DFT results

Nb solute at the Σ3 (111)[1-10] STGB in fcc Cu (solute coverage of one atom per 0.66 nm²) was studied in DFT (r2SCAN) (remark: this method missed its lab check), where its minimum segregation energy over all sites, relative to a substitutional site in bulk Cu (negative if bound) equals -0.02 eV.